ZrIr in Cmcm, r2SCAN structure, axes a < c < b
functional: PBEsol
average carrier speed at the Fermi level: 6.00 ×10⁵ m/s

LaIrSi3 in I4mm, at the r2SCAN equilibrium geometry
functional: PBEsol
average carrier speed at the Fermi level: 5.95 ×10⁵ m/s

CsCl-type RhBe, at the r2SCAN equilibrium geometry
functional: PBEsol
average carrier speed at the Fermi level: 8.02 ×10⁵ m/s

CaPtGe in Pnma, r2SCAN cell and atomic positions, with c > a > b
functional: r²SCAN+SOC
average carrier speed at the Fermi level: 5.52 ×10⁵ m/s

IrTe2 in C2/m, crystal structure from r²SCAN, cell edges b, c, a in order of increasing length
functional: r²SCAN+SOC
average carrier speed at the Fermi level: 4.72 ×10⁵ m/s

CaGa in Cmcm, r2SCAN structure, axes a < c < b
functional: r²SCAN+SOC
remark: the lattice has imaginary phonons at 295 K in one or more functionals
average carrier speed at the Fermi level: 6.52 ×10⁵ m/s

BaCuBi in P63/mmc, at the r2SCAN equilibrium geometry
functional: r²SCAN
remark: without dispersion, so weakly bound layers or chains may lie too far apart; its Fermi surface is small, so slight doping could change this greatly; it has a gap, or nearly one, in some functional, so may be no metal
average carrier speed at the Fermi level: 3.17 ×10⁵ m/s

A15 Mo3Ir, at the r2SCAN equilibrium geometry
functional: PBEsol
remark: the lattice has imaginary phonons at 295 K in one or more functionals
average carrier speed at the Fermi level: 3.64 ×10⁵ m/s

HfOsSi in Ima2, after r2SCAN structural relaxation, unit cell with c < a < b
functional: LAK
average carrier speed at the Fermi level: 4.22 ×10⁵ m/s

TlSr2CaCu2O7 in P4/mmm, at the r2SCAN equilibrium geometry
functional: r²SCAN
average carrier speed at the Fermi level: 4.88 ×10⁵ m/s

BaZn5 in Cmcm, DFT structure at the r2SCAN level, a axis longest and c shortest
functional: PBEsol
average carrier speed at the Fermi level: 5.91 ×10⁵ m/s

CaNiIn2 in Cmcm, r2SCAN structure, axes a < c < b
functional: HSE06
average carrier speed at the Fermi level: 7.70 ×10⁵ m/s

Pt3Sb in I4/mmm, at the r2SCAN equilibrium geometry
functional: r²SCAN+SOC
average carrier speed at the Fermi level: 3.28 ×10⁵ m/s

Y3Cu4Ge4 in Immm, r2SCAN-optimized geometry with lattice parameters a < b < c
functional: r²SCAN+SOC
average carrier speed at the Fermi level: 6.33 ×10⁵ m/s

YAgSb2 in P4/nmm, at the r2SCAN equilibrium geometry
functional: PBEsol
average carrier speed at the Fermi level: 9.65 ×10⁵ m/s

HfRuSi in Ima2, after r2SCAN structural relaxation, unit cell with c < a < b
functional: r²SCAN
average carrier speed at the Fermi level: 3.81 ×10⁵ m/s

Nb7B6C3 in Cmmm, r2SCAN structure, axes a < c < b
functional: r²SCAN
average carrier speed at the Fermi level: 5.24 ×10⁵ m/s

fluorite-type NiSi2, at the r2SCAN equilibrium geometry
functional: PBEsol
average carrier speed at the Fermi level: 8.03 ×10⁵ m/s

1H-CaAlSi, at the r2SCAN equilibrium geometry
functional: HSE06
average carrier speed at the Fermi level: 8.15 ×10⁵ m/s

Zr3Hg in Pm-3n, at the r2SCAN equilibrium geometry
functional: LAK
average carrier speed at the Fermi level: 3.97 ×10⁵ m/s

Hg2AsF6 in C2/m, r2SCAN structure, axes a < c < b
functional: r²SCAN
remark: without dispersion, so weakly bound layers or chains may lie too far apart
average carrier speed at the Fermi level: 12.9 ×10⁵ m/s

TaRuTe4 in Pmn21, r2SCAN-optimized geometry with lattice parameters a < b < c
functional: PBEsol
remark: without dispersion, so weakly bound layers or chains may lie too far apart
average carrier speed at the Fermi level: 2.57 ×10⁵ m/s

Ca2Pd3Sb4 in I4/mmm, at the r2SCAN equilibrium geometry
functional: HSE06
average carrier speed at the Fermi level: 6.86 ×10⁵ m/s

MgZn2-type Na2Ba, at the r2SCAN equilibrium geometry
functional: r²SCAN+SOC
remark: a lower, magnetic state may exist
average carrier speed at the Fermi level: 3.73 ×10⁵ m/s